Crystal  Space group  Case  Functional  Volume [Å³ per atom]
HfTi3N4  #123  +3% biaxial strain parallel to (100)  MACE-MPA-0 (machine-learned potential)  10.7